Compound  System  Theory  Remark  Result
Ni at the Σ3 (111)[1-10] symmetric tilt grain boundary in fcc Cu  substituting for Cu 2.1 Å from the boundary plane, one solute atom per 0.66 nm²  DFT (r2SCAN)  this method missed its lab check  energy change on moving the solute from a substitutional site in bulk Cu to the segregation site 0.01 eV
Bi at the Cu(111)/α-Al$_2$O$_3$(0001) coincidence interface with O-terminated α-Al$_2$O$_3$  solute substitution for Cu at a distance of 2.8 Å from the interface plane, one solute per 0.72 nm², 13:4 surface-cell coincidence, 13.9° rotation, strain on Al$_2$O$_3$ -4.2% and -4.2%  DFT (r2SCAN)  not checked against measurements; an idealized interface, with no sites tried inside the Al2O3; the host has moments that may be an artifact  energy change on moving the solute from a substitutional site in bulk Cu to the segregation site -0.43 eV
Ti at the Cu(111)/TiN(111) coincidence interface with N-terminated TiN  A = 0.66 nm² per solute, coincidence lattice of 4:3 surface meshes, azimuthal rotation 30°, TiN strained by -2.4% and -2.4%  DFT-PBEsol  not checked against measurements; an idealized interface, with no sites tried inside the TiN; the two sides sheared, so it depends on the coverage  E$_{seg}$,min (from a bulk Cu substitutional site, negative if bound) -2.75 eV